{"compound": "AgAuZnSiS4", "space_group": "I-4", "method": "PET-OMAD-S (machine-learned potential)", "volume [Å³ per atom]": 20.1}